Simulation summary

With optB88-vdW//rev-vdW-DF2, we obtain for Ru(cyclo[CH2CHCHCHCHCH]) adsorbed on Ru(0001) precovered with 9.8 O per nm² (1.02 nm² cell) (remark: the same calculation in rev-vdW-DF2 missed its lab check on clean surfaces; it binds differently on the clean surface) a ΔΔE_ads vs. clean surface (positive = weaker binding) of 0.26 eV. With RPBE//rev-vdW-DF2, we obtain for CH2CH adsorbed on O-precovered Mo(110) with 8.0 O atoms per nm² (1.12 nm² cell) (remark: the same calculation in rev-vdW-DF2 missed its lab check on clean surfaces; the layer rearranges into a higher form than its reference, and a lower one may exist; an adsorbed state may be short-lived) a ΔΔE_ads vs. clean surface (positive = weaker binding) of 0.95 eV. With optB88-vdW//rev-vdW-DF2, we obtain for atomic H adsorbed on Rh(111) precovered with 7.6 H per nm² (1.57 nm² cell) (remark: the same calculation in rev-vdW-DF2 missed its lab check on clean surfaces; the clean surface's cell may differ in width) a ΔΔE_ads vs. clean surface (positive = weaker binding) of 0.03 eV.